substitutional defect In_Mo in an unsupported 2H-MoSe2 sheet one monolayer thick | HSE (remark: such sites, shapes and spins missed their lab check) | distance from In to the nearest Se atom, charge state q = +1 2.68 Å | QB(In) at q = +1 1.17 e | distance from In to the nearest Se atom, charge state q = 0 2.69 Å | QB(In) at q = 0 1.19 e | distance from In to the nearest Se atom, charge state q = -1 2.67 Å | QB(In) at q = -1 1.21 e